At the r²SCAN level, an In atom (neighbours O at 2.07, 2.11, 2.22, 2.22 and 2.29 Å; nearest metal Ga at 2.79 Å; 5.17 Å from the defect) at an O vacancy (charge +1; the missing O was bonded to 1 In, 1 Ga and 1 Zn; nearest metals Ga at 1.6 Å, Zn at 2.4 Å, In at 3.3 Å, Zn at 3.3 Å and Zn at 3.4 Å) in low-density a-InGaZnO4 model with ρ = 5.24 g·cm⁻³ (remark: not checked against measurements; a learned potential made the glass; this method's Ga and In couplings were 30 to 70% too small in two measured radicals; the isotropic part lacks core polarization; this form is never the stable one in HSE06) shows an isotropic ¹¹⁵In hyperfine coupling of 68.4 MHz, a principal ¹¹⁵In hyperfine value (smallest in size) of 67.6 MHz, a principal ¹¹⁵In hyperfine value (middle in size) of 67.7 MHz and a principal ¹¹⁵In hyperfine value (largest in size) of 69.9 MHz.